TiNbRuAl in F-43m by PBE → density of states within about 0.2 eV of the Fermi level 1.364 states/eV per atom, mean Fermi velocity 2.393 10⁵ m/s